{"formula": "Te on Si's site near the interface of pseudomorphic Si0.75Ge0.25 on Si(001)", "case": "2.1 Å into the Si0.75Ge0.25 from interface 1, site bonded to 4 Si", "xc": "DFT-r2SCAN", "remark": "one site in one model; includes a wider rearrangement of the stack; the same calculation in HSE06 missed its lab check", "defect transition level (+2/+1) above EV of Si0.75Ge0.25 [eV]": 0.22, "defect transition level (+1/0) above EV of Si0.75Ge0.25 [eV]": 0.43}
{"formula": "silicon vacancy near the interface of HfO2/SiO2 on Si0.75Ge0.25(001) coherently strained to Si", "case": "4.5 Å deep in Si0.75Ge0.25, measured from interface 4 (lower (001) face of Si0.75Ge0.25 against SiO2), 1 Ge + 3 Si neighbours", "xc": "HISS", "remark": "one site in one model; includes a wider rearrangement of the stack; not converged with the cell's size; the same calculation in HSE06 missed its lab check", "defect transition level (+1/0) above EV of Si0.75Ge0.25 [eV]": 0.20, "defect transition level (0/-1) above EV of Si0.75Ge0.25 [eV]": 0.53, "defect transition level (-1/-2) above EV of Si0.75Ge0.25 [eV]": 1.06}